Calculated properties

According to r2SCAN+rVV10//rev-vdW-DF2, the reaction Hf(MeCp)2(NH)* + H* → Hf(MeCp)(NH)* + MeCpH* on Hf/N-terminated HfN(100) (MeCpH: 1-methylcyclopentadiene) (remark: this method puts whole depositions too far uphill; an adsorbate's ring lies on the surface, and has nearly left its metal) has a reaction energy for separately adsorbed reactants and products of 0.51 eV.

At the rev-vdW-DF2//r2SCAN+rVV10 level, the reaction O-H* + O-Al(OMe)2* → (O)2Al(OMe)* + MeOH (later ligand exchange; following O-H* + Al(OMe)3 → O-Al(OMe)2* + MeOH; the grafted Al is bonded to one O and two OH of the surface) on hydroxylated Al$_2$O$_3$(0001) of the α phase, with 15.3 bridging OH groups per nm² (1.37 nm² supercell) (remark: not checked against measurements) shows an E(separated products) − E(initial state) of 0.57 eV, a reaction energy to the adsorbed products, before desorption of -0.13 eV and an energy cost of releasing the product molecule from the surface into the gas phase of 0.70 eV.